formula & symmetry & system & functional & remark & result \\
\hline
OH/H-terminated Si(100)-(2×1) (one of each per dimer, all OH on the same side of the dimer row) & - & band of the Si-O stretch of O bonded to Mo and Si (mixed with the Mo-O stretch of O bonded to Mo and Si; bend of OH bonded to Si; one mode per cell) at the reacting site after the step O-H* + MoO2Cl2 → O-MoO2Cl* + HCl, 1.2 nm² cell & r2SCAN+rVV10 & not checked against measurements; this method's intensities are noisy on Si and Ge, and weak ones by twofold or more; the product may have lower forms & infrared intensity per cell for polarization perpendicular to the surface 31 km/mol \\
gaseous AsN & - & name: arsenic mononitride & ωB97M-V//ωB97X-D3(BJ) & not checked against measurements & vertical electron affinity (VEA) 0.30 eV; adiabatic electron affinity 0.43 eV; negative-ion vertical detachment energy 0.55 eV \\
clean InN(10-10) & - & reaction Mg(C5H5)2(g) → MgC5H5* + C5H5* (dissociative adsorption; MgC5H5 goes to the N atom and C5H5 to the In atom) at two bonded surface atoms (bare In and bare N), 1.61 nm² cell & HSE06-D3(BJ)//r2SCAN+rVV10 & not checked against measurements & reaction energy from separated reactants to product -2.91 eV \\
native cobalt oxide, modelled as wurtzite CoO(0001) with 5.7 bridging OH/nm² & - & tetrakis(dimethylamido)hafnium adsorbed on a full inhibitor layer of acetylacetone (enol) (bound by Hacac + OH* → C5H7O2* + H2O; 2.8 per nm²), 1.40 nm² cell, gas at 10 Pa & transition-state theory on r2SCAN+rVV10 & not checked against measurements; with estimated vibrations & log10 of the equilibrium fractional coverage by the intact molecule at 250 °C, ignoring reactions -8.8 \\
aqueous cleavage of the Si-O bond of Si(OH)2-O in the ring Si(OH)2O(Si(OH)2O)3 (a cluster model of SiO2) by HF2⁻ & - & 3 further explicit waters, etchant at 1 mol/L, associative path & r2SCAN-D4/SMD//B3LYP-D4 & this method missed its lab check & Gibbs free energy of the product complex relative to the separated reactants at 25 °C -36.1 kJ mol⁻¹ \\
α-quartz SiO2 & P3221 & C on O's site next to C on Si's site, charge 0, C1 symmetry, local vibrational mode: the 2nd highest of 3 & PBEsol at r2SCAN's lattice & its lab check passed, but had no case like this & harmonic frequency 1330 cm⁻¹ \\
gas-phase reaction NH3 + Si(OH)(OSiH3)3 → H2O + Si(NH2)(OSiH3)3 & - & second reactant: a molecular model of a lone silanol; surface modeled: silica & ωB97M-V//ωB97X-D3(BJ) & not checked against measurements & enthalpy change of the reaction at 298 K 42.6 kJ mol⁻¹; Gibbs free energy of reaction at 100 °C and 1 bar 43.4 kJ mol⁻¹; Gibbs free energy of reaction at 200 °C and 1 bar 43.2 kJ mol⁻¹; Gibbs free energy of reaction at 300 °C and 1 bar 42.9 kJ mol⁻¹; Gibbs free energy of reaction at 400 °C and 1 bar 42.5 kJ mol⁻¹ \\
the gas-phase reaction ZnHEt → ZnH + Et & - & - & a collision-limit estimate on CCSD(T)//PBE0-D3(BJ) & not checked against measurements & upper bound on log10(k∞/s⁻¹) at 200 °C -14.6; upper bound on log10(k∞/s⁻¹) at 300 °C -8.9; upper bound on log10(k∞/s⁻¹) at 400 °C -4.9 \\